Simulation summary

| Formula | Space group | Case | Functional | Result |
|---|---|---|---|---|
| Ti2Pd3Zn | P4mm | - | r2SCAN | mean interband ε2 from 800 to 2500 nm 26 |
| DyMn2Si2 | I4/mmm | - | r2SCAN | interband ε2 (0.5 eV) 27; interband ε2 (0.75 eV) 32; interband ε2 (1 eV) 29; interband ε2 (1.25 eV) 23; interband ε2 (1.5 eV) 22; interband ε2 (2 eV) 17 |
| MgPtCuZn | F-43m | - | r2SCAN | mean Bader basin volume (Mg) 5.1 Å³; mean Bader basin volume (Pt) 24.8 Å³; mean Bader basin volume (Cu) 14.8 Å³; mean Bader basin volume (Zn) 12.4 Å³ |
| La2Ru2Ir3B4 | Fmmm | Mössbauer hyperfine parameters of 193Ir | r2SCAN | mean isomer shift against Ir metal 0.81 mm/s |
| Ba4Y2Cu7O15 | Cmmm | - | r2SCAN | mean Bader charge (Ba) 1.56 e; mean Bader charge (Y) 2.24 e; mean Bader charge (Cu) 1.11 e; mean Bader charge (O) -1.23 e |
| Li2LaPrO2Se2 | P4mm | - | r2SCAN | distance to the next valence band 0.00 eV |
| Ca8As5Cl | I-4 | - | r2SCAN+rVV10 | electron density of states mass 0.94 m_e; effective density of conduction states at 300 K 2.3e+19 per cm³; distance to the next conduction band 0.17 eV; hole mass 0.65 m_e; hole density of states mass 1.1 m_e; effective density of valence states at 300 K 2.8e+19 per cm³ |
| Ti2AuZn3 | Fmmm | - | r2SCAN | mean Bader charge (Ti) 1.29 e; mean Bader charge (Au) -1.47 e; mean Bader charge (Zn) -0.37 e |